Calculated properties

* α-cristobalite SiO2(101) with a single-silanol surface concentration of 4.9 × 10¹⁴ cm⁻², reaction O-Pd(acac)* + N2H4 → O-Pd(NHNH2)* + Hacac (co-reactant's ligand exchange; following O-H* + Pd(acac)2 → O-Pd(acac)* + Hacac; the grafted Pd is bonded to one O and one OH of the surface), calculated in a cell of 1.63 square nanometers: HSE06-D3(BJ)//r2SCAN+rVV10 (remark: not checked against measurements) reaction energy (from the separated reactants to the separated products, at the best site found) 0.23 eV, reaction energy (from the separated reactants to the adsorbed products, before desorption) -0.11 eV
* hafnon (hafnium silicate), P–vacancy defect pair (P_Si–V_Hf), charge -3, atom: O with 1 Si at 1.58 Å and 1 Hf at 2.05 Å, 2.2 Å from the defect: HSE06 ΔSCF on r2SCAN geometries (remark: such values missed their lab check) core-level O 1s binding-energy shift (relative to the perfect crystal) -2.20 eV